First-principles data

gaseous Pt(CO)2(thf)⁺, doublet, cation of: dicarbonyl(tetrahydrofuran)platinum by ωB97X-D3(BJ) -> Hirshfeld charge on the Pt atom 0.35 e, least positive Hirshfeld charge on one carbonyl ligand 0.14 e, most positive Hirshfeld charge on one carbonyl ligand 0.15 e, Hirshfeld charge on the tetrahydrofuran ligand 0.36 e, Hirshfeld spin population on the Pt atom 0.71, lowest Hirshfeld spin population on one carbonyl ligand 0.10